## tetragonal Ba4SrTe5 (I4/mmm, No. 139)
r²SCAN+rVV10 and r²SCAN results
strongest infrared line: 104 cm-1
strongest infrared line's intensity: 631 km/mol
total infrared intensity: 1449 km/mol
highest polar longitudinal frequency: 151 cm-1

## hexagonal Li2O2 (P-62m, No. 189)
r2SCAN results
strongest infrared line: 284 cm-1
strongest infrared line's intensity: 410 km/mol
total infrared intensity: 1308 km/mol
highest polar longitudinal frequency: 686 cm-1

## α-SrCr2O4
r²SCAN+U and HSE06 results
strongest infrared line: 471 cm-1
strongest infrared line's intensity: 1424 km/mol
total infrared intensity: 4560 km/mol
highest polar longitudinal frequency: 696 cm-1

## monoclinic RuBi4Br2 (C2/m, No. 12)
r²SCAN+rVV10 and r²SCAN results
strongest infrared line: 184 cm-1
strongest infrared line's intensity: 672 km/mol
total infrared intensity: 1346 km/mol
highest polar longitudinal frequency: 219 cm-1

## ZnGa2Se2S2 (C2)
r2SCAN results
strongest infrared line: 318 cm-1
strongest infrared line's intensity: 366 km/mol
total infrared intensity: 1819 km/mol
highest polar longitudinal frequency: 367 cm-1

## monoclinic Sr2Ru3O8 (C2/m, No. 12)
r²SCAN and HSE06 results
strongest infrared line: 470 cm-1
strongest infrared line's intensity: 3532 km/mol
total infrared intensity: 11891 km/mol
highest polar longitudinal frequency: 688 cm-1

## GePN3 (P21)
r2SCAN results
strongest infrared line: 1221 cm-1
strongest infrared line's intensity: 1346 km/mol
total infrared intensity: 6451 km/mol
highest polar longitudinal frequency: 1342 cm-1

## pseudobrookite Ga2TiO5
r2SCAN results
strongest infrared line: 521 cm-1
strongest infrared line's intensity: 2508 km/mol
total infrared intensity: 8722 km/mol
highest polar longitudinal frequency: 867 cm-1

## monoclinic BaGeV2O8 (C2/m, No. 12)
r2SCAN results
strongest infrared line: 757 cm-1
strongest infrared line's intensity: 2988 km/mol
total infrared intensity: 10598 km/mol
highest polar longitudinal frequency: 1013 cm-1

## orthorhombic K3NbSe4 (Pnma, No. 62)
r²SCAN+rVV10 and r²SCAN results
strongest infrared line: 325 cm-1
strongest infrared line's intensity: 209 km/mol
total infrared intensity: 996 km/mol
highest polar longitudinal frequency: 340 cm-1

## tetragonal Sr2NiTeO6 (I4/m, No. 87)
r²SCAN+U and HSE06 results
strongest infrared line: 660 cm-1
strongest infrared line's intensity: 1766 km/mol
total infrared intensity: 6522 km/mol
highest polar longitudinal frequency: 754 cm-1

## Sr2Zn(BO3)2 (C2/m)
r2SCAN results
strongest infrared line: 1265 cm-1
strongest infrared line's intensity: 2499 km/mol
total infrared intensity: 7745 km/mol
highest polar longitudinal frequency: 1387 cm-1

## SrMo2O4(AsO4)2 (P21/c)
r2SCAN results
strongest infrared line: 770 cm-1
strongest infrared line's intensity: 3256 km/mol
total infrared intensity: 14169 km/mol
highest polar longitudinal frequency: 1001 cm-1

## monoclinic Y2Ti4O11 (C2/c, No. 15)
r2SCAN results
strongest infrared line: 249 cm-1
strongest infrared line's intensity: 2031 km/mol
total infrared intensity: 22971 km/mol
highest polar longitudinal frequency: 851 cm-1

## triclinic CaAg2ZnF8 (P-1, No. 2)
r²SCAN and HSE06 results
strongest infrared line: 373 cm-1
strongest infrared line's intensity: 866 km/mol
total infrared intensity: 3086 km/mol
highest polar longitudinal frequency: 553 cm-1

## Sr2V3O9 (P21/c)
r²SCAN+U and HSE06 results
strongest infrared line: 772 cm-1
strongest infrared line's intensity: 2469 km/mol
total infrared intensity: 13048 km/mol
highest polar longitudinal frequency: 978 cm-1

## MnV(P2O7)2 (P1)
r²SCAN+U and HSE06 results
strongest infrared line: 974 cm-1
strongest infrared line's intensity: 4467 km/mol
total infrared intensity: 28871 km/mol
highest polar longitudinal frequency: 1283 cm-1

## hexagonal Y3CuSiSe7 (P63, No. 173)
r2SCAN results
strongest infrared line: 176 cm-1
strongest infrared line's intensity: 1296 km/mol
total infrared intensity: 3685 km/mol
highest polar longitudinal frequency: 450 cm-1

## trigonal SrCa2Se3 (P-3m1, No. 164)
r²SCAN+rVV10 and r²SCAN results
strongest infrared line: 176 cm-1
strongest infrared line's intensity: 974 km/mol
total infrared intensity: 1583 km/mol
highest polar longitudinal frequency: 259 cm-1

## Sc2GeO5 (C2/c)
r2SCAN results
strongest infrared line: 414 cm-1
strongest infrared line's intensity: 490 km/mol
total infrared intensity: 7393 km/mol
highest polar longitudinal frequency: 871 cm-1

## trigonal NiGeIrO6 (P-31c, No. 163)
r²SCAN+U and HSE06 results
strongest infrared line: 529 cm-1
strongest infrared line's intensity: 4671 km/mol
total infrared intensity: 9232 km/mol
highest polar longitudinal frequency: 706 cm-1

## orthorhombic SrCaZnAsP (Cmc21, No. 36)
r2SCAN results
strongest infrared line: 260 cm-1
strongest infrared line's intensity: 414 km/mol
total infrared intensity: 1957 km/mol
highest polar longitudinal frequency: 306 cm-1

## pyrochlore Pr2Sn2O7
r2SCAN results
strongest infrared line: 356 cm-1
strongest infrared line's intensity: 5060 km/mol
total infrared intensity: 8881 km/mol
highest polar longitudinal frequency: 659 cm-1

## triclinic Cu2Mg(PO4)2 (P1, No. 1)
r²SCAN and HSE06 results
strongest infrared line: 988 cm-1
strongest infrared line's intensity: 1291 km/mol
total infrared intensity: 8782 km/mol
highest polar longitudinal frequency: 1203 cm-1